{"compound": "gaseous Ta(OMe)4⁻", "system": "singlet, anion of: tetramethoxotantalum", "method": "ωB97X-D3(BJ)", "shortest Ta-O distance (center to ligand) [Å]": 1.943, "longest Ta-O distance (center to ligand) [Å]": 1.967, "smallest O-Ta-O angle [degrees]": 88, "largest O-Ta-O angle [degrees]": 173}